First-principles data

compound; system; functional; remark; result
methylated amorphous SiO2 with 2.8 × 10¹⁴ Si-CH3/cm² and 1.4 × 10¹⁴ OH/cm² (SiOCH model); tricarbonyl(1,3-cyclohexadiene)ruthenium adsorbed, 1.45 nm² supercell, gas pressure 10 Pa; transition-state theory on ωB97M-V//r2SCAN+rVV10; "not checked against measurements; one patch of a glass that a learned potential made; the slab may have a lower form"; log10 θeq of the intact molecule at 250 °C, neglecting reactions -8.5
a-Al2O3 with a surface OH coverage of 7.2 per nm²; "MoCl5 adsorbed on a full inhibitor layer of aniline (bound by aniline + OH* → C6H6N* + H2O; 4.5 per nm²), 1.11 nm² supercell, gas pressure 10 Pa"; transition-state theory on HSE06-D3(BJ)//r2SCAN+rVV10; "not checked against measurements; its electronic state is in doubt; one patch of a glass that a learned potential made; the slab has a lower form; with estimated vibrations"; log10 θeq of the intact molecule at 400 °C, neglecting reactions -9.0